Calculated properties

When monoclinic Bi₄As₄Se₈TeS₃ (Pm) is calculated with MS0 (remark: doubtful: it includes the strain energy of another functional's geometry), the E_form is -0.13 eV atom⁻¹.

When the (10-10) surface of Ti2Al (P-62m) (13.0 Å film) is calculated with PET-OMat-S (machine-learned potential), the surface energy γ is 1.67 J/m2.

We ran HISS on trigonal BaInTeO₆ (P312) and found that its calculated energy band gap is 0.00 eV.

When orthorhombic zirconium tin oxide (ZrSn₃O₈) (Immm) is calculated with HSE, the calculated energy band gap is 3.62 eV.

When V7Ru (I4/mmm) is calculated with HSE12, the calculated energy band gap is 0.00 eV.

We ran r2SCAN+rVV10 on an iron substitutional on selenium (site 2 of 2) in beta-SeO₂ (Pmc2₁) (1/8 substitution) and found that its M_tot per cell is 4 μ_B and its maximum site-projected spin moment is 2.935 μ_B.

We ran r2SCAN+rVV10 on the (110) surface of Ni5Si2 (Cccm) (10.0 Å film) and found that its surface energy γ is 2.24 J/m2.

We ran HISS on Ge substituting for Ni in NiTa2O6 (P42/mnm) (1 in 4) and found that its calculated width of the largest electronic gap close to EF is 2.122 eV, its calculated energy separation between the highest filled and lowest empty states is 2.113 eV, its M_tot per cell is 6 μ_B and its maximum site-projected spin moment is 1.786 μ_B.

We ran HSE on B-Ta₂O₅ (001) (film thickness 8.1 Å) and found that its surface energy γ is 1.58 J/m2.

When a phosphorus substitutional on carbon in monoclinic titanium niobium carbide (TiNb₂C₂) (C2/c) (1/12 substitution) is calculated with r²SCAN, the substitution energy E_sub is 1.19 eV.

When the (100) facet of tetragonal praseodymium iridium germanide (PrIr₂Ge₂) (P4/nmm) (film thickness 4.2 Å) is calculated with GGA-PBEsol, the calculated energy band gap is 0.00 eV.

When Mn substituting for Sc in Sc2CrPt9 (P4/mmm) (1 in 4) is calculated with GGA-PBEsol, the near-Fermi-level density of states (DOS, window half-width ≈ 0.4 eV) is 0.812 states/eV per atom, the electron spin polarization in an energy window around EF is 36.94 %, the M_tot per cell is 8.601 μ_B and the maximum site-projected spin moment is 3.813 μ_B.

We ran HISS on hexagonal intermetallic Pt₅Ni (P6̄2m) and found that its magnetic moment per atom is 0.61 μB per atom.

When tetragonal ytterbium ruthenium silicide (YbRu₂Si₂) (I4/mmm) is calculated with BEEF-vdW, the near-Fermi-level density of states (DOS, window half-width ≈ 0.2 eV) is 0.348 states/eV per atom.

When a zinc substitutional on aluminum in tetragonal intermetallic HfGaAl₂ (I4/mmm) (1/18 substitution) is calculated with r²SCAN, the near-Fermi-level density of states (DOS, window half-width ≈ 0.4 eV) is 0.305 states/eV per atom.

When an oxygen substitutional on nitrogen in hexagonal Ti₄SnSiN₂ (P6̄m2) (1/8 substitution) is calculated with HSE (remark: doubtful), the substitution energy E_sub is -0.81 eV.

When P substituting for S in K2MoO3S (P-1) (1 in 4) is calculated with r2SCAN+D3(BJ) (remark: doubtful: it includes the strain energy of another functional's geometry), the substitution energy E_sub is 3.08 eV.

When a neutral selenium monovacancy (site 3 of 4) in orthorhombic tantalum tungsten selenide (TaW₃Se₈) (Pmm2) (simulation box of 24 atoms) is calculated with r2SCAN+D3(BJ), the near-Fermi-level density of states (DOS, window half-width ≈ 0.4 eV) is 0.167 states/eV per atom.

We ran LDA on a boron substitutional on carbon in tetragonal HgFeC₄N₄S₄ (I4̄) (25% B-doped) (remark: doubtful) and found that its calculated width of the largest electronic gap close to EF is 0.965 eV.

When the (111) facet of cubic cesium manganese bromide (Cs₂MnBr₆) (Fm3̄m) (film thickness 12.2 Å) is calculated with r2SCAN+rVV10, the magnetic moment per atom is 0.33 μB per atom.

We ran EAM (force field) on rhombohedral intermetallic Ta₃W (0001) (R3̄m) (film thickness 3.8 Å) and found that its surface energy γ is 2.71 J/m2.

When a neutral O interstitial in Zn4S3Te (Cm) (32-atom cell, from the pure elements) is calculated with HSE, the energy of formation is -0.04 eV.

When CaCuAs (I41md) is calculated with GGA-PBEsol, the lowest zone-centre optic mode frequency (negative when imaginary) is 90.70 cm⁻¹.

When a sheet of LuInI6 (C2) (2 layers) is calculated with SCAN, the electron affinity is 4.58 eV.

When orthorhombic intermetallic Y₆PdCu₅ (010) (Cmmm) (film thickness 21.8 Å) is calculated with BEEF-vdW, the calculated energy band gap is 0.00 eV.

We ran GGA-PBEsol on a neutral sulfur antisite on the lead site (site 2 of 3) in triclinic Pb₃Cd₃S₅Se (P1) (24-atom supercell, elemental reference states) and found that its energy of formation is 1.84 eV.

When tetragonal intermetallic Mo₂RuAl₅ (P4/mmm) is calculated with GGA-PBEsol, the cell length a is 3.790 Å and the c-axis lattice parameter is 8.172 Å.

When Mg8Sb3AsN2 (Amm2) is calculated with HSE (remark: doubtful: it includes the strain energy of another functional's geometry), the ΔE_mix vs. I4/mmm Mg₄Sb₂N and I4/mmm Mg₄As₂N is 11.29 meV/atom.

When a neutral P vacancy (9-fold site) in ScNi6P4 (P-6m2) (33-atom cell) is calculated with mTASK, the near-Fermi-level density of states (DOS, window half-width ≈ 0.4 eV) is 0.466 states/eV per atom.

When the (10-10) surface of SmOs2 (P63/mmc) (13.7 Å film) is calculated with GGA-PBEsol, the surface energy γ is 1.95 J/m2.

When a germanium substitutional on indium in orthorhombic magnesium indium gallium oxide (MgInGaO₄) (Imma) (1/4 substitution) is calculated with HSE, the calculated width of the largest electronic gap close to EF is 3.136 eV and the calculated energy separation between the highest filled and lowest empty states is 0.000 eV.

We ran PET-MAD-S 1.6 (machine-learned potential) on monoclinic intermetallic MgLa₂Pt₂Al₃ (010) (Cm) (film thickness 8.7 Å) and found that its surface energy γ is 1.35 J/m2.